Calculated properties

With DFT (PBEsol), we obtain for Ni₂AuIn₄ intermetallic in R3̄m, no. 166 a heat of formation of -0.14 eV/atom.